formula & space group & case & functional & calculated VBM–CBM gap [eV] \\
\hline
S2 Ti1 & - & atomically thin sheet, in the VS₂ lattice & r2SCAN & 0.0 \\
Al1 Bi2 Hf1 Tl1 & P4̄m2 & (100) plane strained biaxially by -1.6% & LDA & 0.0 \\
ordered AlAs₀.₅Sb₀.₅ & Pmn2₁ & under uniaxial strain of -4.5% in the [010] direction, other dimensions fixed & GLLB-SC & 1.5 \\
half-Heusler TiRuSb & F-43m & - & rSCAN & 0.0 \\